DFT results

Calculations on tetragonal ordered Ga0.5Al0.5N (P4/mmm, tetragonal) with DFT (PBEsol) yield a lattice parameter a of 2.927 Å, a c of 4.143 Å, a density ρ of 5.834 g/cm³, an average nearest-neighbor distance of 2.070 Å and a shortest interatomic distance d_min of 2.070 Å.
Calculations on hexagonal hafnium monocarbide (P6_3mc, hexagonal) with DFT (PBEsol) yield a lattice parameter a of 3.772 Å and a c of 9.220 Å.
With DFT (r2SCAN), we obtain for Cu3PTe4 (I-42m) a lattice parameter a of 5.924 Å and a c of 11.66 Å.
Calculations on the point defect Zr_Nb in tetragonal spinel lithium zinc niobate (P4_322, tetragonal) (1 in 4) with DFT (PBEsol) yield a lattice parameter a of 6.094 Å, a c of 8.356 Å, an average bond length at the dopant site (6 nearest neighbors) of 2.093 Å and a volume change per atom of 1.099 %.
With DFT (PBEsol), we obtain for rhombohedral LaBi2FeO6 (lanthanum bismuth iron oxide) (R3, rhombohedral) a lattice parameter a of 5.910 Å and a c of 14.57 Å.
With DFT (PBE), we obtain for tetragonal Cd3F2Br4 (I4/mmm, tetragonal) a lattice parameter a of 8.104 Å, a c of 8.592 Å, a density ρ of 4.090 g/cm³, an average nearest-neighbor distance of 2.446 Å and a mean interatomic distance between bromine and its 3 nearest neighbouring atoms of 2.809 Å.
With DFT (r2SCAN), we obtain for P substituting for C (site 1 of 2) in Si5C4Ge (I-4m2) (25% P) a lattice parameter a of 3.145 Å, a c of 30.50 Å, an average bond length at the dopant site (4 nearest neighbors) of 2.209 Å and a volume change per atom of 26.49 %.
Calculations on In4P3As (R-3m) with DFT (PBEsol) yield a lattice parameter a of 3.891 Å and a c of 38.26 Å.